Compound  Case  Method  Length of the new B-N bond in the product [Å]  Length of the new C-Al bond in the product [Å]
clean AlN(000-1) 2x2, Al adatom model  reaction B(C2H5)3(g) → B(C2H5)2* + C2H5* (dissociative adsorption; B(C2H5)2 goes to the N rest atom and C2H5 to the Al adatom) at an adatom and the nearest rest atom (bare Al and bare N), periodic surface cell, 1.00 nm²  r2SCAN+rVV10  1.46  1.96